{"formula": "cubic TaRhCu₄", "sg": "F-43m", "case": "iron substituting for rhodium (Fe(Rh)), 1 in 4", "xc": "PET-OMat-S (machine-learned potential)", "energy of substitution [eV]": 1.5}
{"formula": "trigonal MgBeZnTe₃", "sg": "P3m1", "case": "neutral missing tellurium atom (v(Te)) (next to 3 Be and 1 Zn), 24-atom cell, from the pure elements", "xc": "r²SCAN", "energy of formation [eV]": 3.6}